DFT results

*RhCl3 + *AlI2 → *AlClI2 + *RhCl2 on the mixed Al/Rh-terminated RhAl(110) surface by rev-vdW-DF2 (remark: this method puts whole depositions too far uphill; a pose with a barely broken bond is lower) → reaction energy at infinite separation of the adsorbed species -0.97 eV
reaction RhO(chd)* → Rh(chd)* + O* on Rh(111), chd: 1,3-cyclohexadiene by r2SCAN+rVV10//rev-vdW-DF2 (remark: this method puts whole depositions too far uphill; the slab's lower magnetic state isn't used) → reaction energy at infinite separation of the adsorbed species -0.11 eV
amorphous Al2O3 with 7.2 OH per nm², reaction MoCl5 → MoCl4* + Cl* at a full inhibitor layer of trichloro(propyl)silane (bound by Si(nPr)Cl3 + H* → SiC3H7Cl2* + HCl; 2.7 per nm²), 1.11 nm² cell by optB88-vdW//r2SCAN+rVV10 (remark: not checked against measurements; in the adsorbed product the ligand only bridges to the surface; one patch of a glass that a learned potential made; the slab has a lower form) → reaction energy with the products still adsorbed, referenced to the separated reactants 0.11 eV
elementary step P2* → 2 P* on Al$_{3}$Sc(111) with mixed Al/Sc termination by rev-vdW-DF2 (remark: not checked against measurements) → reaction energy at infinite separation of the adsorbed species -0.55 eV
bare tungsten(110), reaction Hf(MeCp)2Me(OMe) → Hf(MeCp)2(OMe)* + Me* (Hf(MeCp)2Me(OMe) = methoxo(methyl)bis(methylcyclopentadienyl)hafnium) at a full inhibitor layer of pyridine (bound by pyridine → C5H4N* + ½ H2; 4.7 per nm²), less one molecule per cell,, 1.48 nm² cell by rev-vdW-DF2//r2SCAN+rVV10 (remark: not checked against measurements; a product has no bond to the surface, and might desorb) → reaction energy with the products still adsorbed, referenced to the separated reactants 0.13 eV
Ir(CH$_{2}$CHCH$_{2}$)$_{3}$* + O* -> Ir(CH$_{2}$CHCH$_{2}$)$_{2}$* + CH$_{2}$CH(CH$_{2}$)O* on Ir (211) by r2SCAN+rVV10//rev-vdW-DF2 (remark: this method puts whole depositions too far uphill) → reaction energy at infinite separation of the adsorbed species 0.12 eV
the reaction SiH2CH3* → SiHCH3* + H* on Si-terminated tetragonal MoSi2(112) by optB88-vdW//rev-vdW-DF2 (remark: not checked against measurements) → reaction energy at infinite separation of the adsorbed species -0.26 eV
amorphous SiBCN containing 8 atomic percent hydrogen (modeled as Si$_{28}$B$_{24}$N$_{54}$C$_{8}$H$_{10}$), reaction Si-N + H2O → Si-OH + H-N of one molecule with one Si-N bond, at one 1.86 Å bond picked for a low transition state, with the attacked Si bonded to 3 N and 1 C, and the leaving N to 3 Si at angles of 107° and 119° to the bond by r2SCAN on r2SCAN+rVV10 geometries (remark: the same calculation in r2SCAN+rVV10 missed its lab check on reaction energies; the glass is a bond-switching model; this glass's gap and easiest reactions may be those of defects) → energy of the product minus that of the free molecule plus the empty glass -1.66 eV
hydroxylated monoclinic ZrO2(-111), with 4.5 bridging OH per nm², reaction O-H* + HfCp(OMe)3 → O-Hf(OMe)3* + CpH (HfCp(OMe)3 = (cyclopentadienyl)trimethoxohafnium), 1.33 nm² cell by ωB97M-V//r2SCAN+rVV10 (remark: not checked against measurements) → reaction energy with the products still adsorbed, referenced to the separated reactants -3.40 eV, E(separated products) − E(separated reactants) -2.67 eV, energy of desorption of the volatile product 0.73 eV
the reaction CH3NC* → CH3N* + C* on Al-terminated RuAl(100) by optB88-vdW//rev-vdW-DF2 (remark: not checked against measurements) → reaction energy at infinite separation of the adsorbed species 0.40 eV
a-HfO$_{2}$ slab with 6.7 surface OH per nm², reaction O-H* + Hf(NMe2)4 → O-Hf(NMe2)3* + HNMe2 (Hf(NMe2)4 = tetrakis(dimethylamido)hafnium) at a full inhibitor layer of butylphosphonic acid (bound by BuPO3H2 + OH* → PC4H10O3* + H2O; 3.3 per nm²), less one molecule per cell,, 1.19 nm² cell by ωB97M-V//r2SCAN+rVV10 (remark: not checked against measurements; one patch of a glass that a learned potential made; other bonds change too) → reaction energy with the products still adsorbed, referenced to the separated reactants -3.23 eV, E(separated products) − E(separated reactants) -2.87 eV
otherwise clean Si(001)-2×1, reaction CH3* + H* → CH4(g) (recombinative desorption) at neighbouring atoms of two dimers in one row (Ge-CH3 and Ge-H), 2.36 nm² cell by RPBE//r2SCAN+rVV10 (remark: not checked against measurements; the reference surface relaxed to a lower form) → reaction energy to the separated products 0.04 eV, reaction energy ΔE before by-product desorption, products adsorbed 0.12 eV, energy required to desorb the gaseous product -0.08 eV
amorphous Si$_{3}$N$_{4}$, surface groups: 4.3 NH$_{2}$/nm² + 4.3 NH/nm², reaction CF3COOH → C2O2F3* + H*, 1.16 nm² cell by r2SCAN+rVV10 (remark: not checked against measurements; its edge-sharing tetrahedra may be unusually reactive; one patch of a glass that a learned potential made; the slab has a lower form) → reaction energy with the products still adsorbed, referenced to the separated reactants -1.43 eV
the reaction NHN* → N2* + H* on N/Ti-terminated TiN(100) by optB88-vdW//rev-vdW-DF2 (remark: not checked against measurements) → reaction energy at infinite separation of the adsorbed species -0.49 eV
a-SiO$_{2}$ slab with 4.1 surface OH per nm², reaction O-H* + Hf(MeCp)2Me(OMe) → O-Hf(MeCp)2Me* + MeOH (Hf(MeCp)2Me(OMe) = methoxo(methyl)bis(methylcyclopentadienyl)hafnium), 1.45 nm² cell by ωB97M-V//r2SCAN+rVV10 (remark: not checked against measurements; one patch of a glass that a learned potential made; the reference surface relaxed to a lower form; the slab has a lower form) → reaction energy with the products still adsorbed, referenced to the separated reactants -1.42 eV, E(separated products) − E(separated reactants) -1.25 eV, energy of desorption of the volatile product 0.17 eV
Ru(CH$_{2}$CHCHCH$_{2}$)* + O* -> Ru(CH$_{2}$CHCHCH)* + OH* on Ru (10$\bar{1}$1) by optB88-vdW//rev-vdW-DF2 (remark: this method puts whole depositions too far uphill) → reaction energy at infinite separation of the adsorbed species 0.36 eV
NiI_ads → Ni_ads + I_ads on the (111) surface of nickel by r2SCAN+rVV10//rev-vdW-DF2 (remark: this method puts whole depositions too far uphill) → reaction energy at infinite separation of the adsorbed species 0.02 eV
bare molybdenum(110), reaction MoOCl4 → MoOCl4* (between the inhibitors) at a full inhibitor layer of butanethiol (bound by BuSH → C4H9S* + ½ H2; 5.9 per nm²), 1.54 nm² cell by r2SCAN+rVV10 (remark: not checked against measurements; the inhibitors move aside, over an unknown barrier) → reaction energy with the products still adsorbed, referenced to the separated reactants -2.21 eV
decomposition of adsorbed Ir(PF$_{3}$)$_{4}$ to adsorbed Ir(PF$_{3}$)$_{3}$ and adsorbed PF$_{3}$ on Al/Ir-terminated IrAl(110) by RPBE//rev-vdW-DF2 (remark: this method puts whole depositions too far uphill) → reaction energy at infinite separation of the adsorbed species -2.62 eV
cleavage of hydrogen from surface-bound AlHI, with AlI and H both staying adsorbed, on θ-CuAl$_{2}$(001) terminated by aluminum by RPBE//rev-vdW-DF2 (remark: this method puts whole depositions too far uphill) → reaction energy at infinite separation of the adsorbed species 0.14 eV
Co(C$_{2}$H$_{5}$)Cl* → Co(C$_{2}$H$_{4}$)Cl* + H* on Co(0001) by r2SCAN+rVV10//rev-vdW-DF2 (remark: this method puts whole depositions too far uphill) → reaction energy at infinite separation of the adsorbed species -0.41 eV
a-Ta$_{2}$O$_{5}$ slab with 4.7 surface OH per nm², reaction O-H* + Hf(NO3)4 → O-Hf(NO3)3* + HNO3, 1.27 nm² cell by HSE06-D3(BJ)//r2SCAN+rVV10 (remark: not checked against measurements; one patch of a glass that a learned potential made; the slab has a lower form) → reaction energy with the products still adsorbed, referenced to the separated reactants -1.28 eV, E(separated products) − E(separated reactants) -1.09 eV, energy of desorption of the volatile product 0.19 eV
I atom transfer from adsorbed CH$_{3}$I to the Si-terminated (112) surface of tetragonal WSi$_{2}$, leaving CH$_{3}$* by r2SCAN+rVV10//rev-vdW-DF2 (remark: not checked against measurements) → reaction energy at infinite separation of the adsorbed species -2.40 eV
cleavage of Al(CH$_{3}$)$_{3}$F* into Al(CH$_{3}$)$_{2}$F* and CH$_{3}$* on γ-TiAl(110) terminated by Al by rev-vdW-DF2 (remark: this method puts whole depositions too far uphill) → reaction energy at infinite separation of the adsorbed species -0.36 eV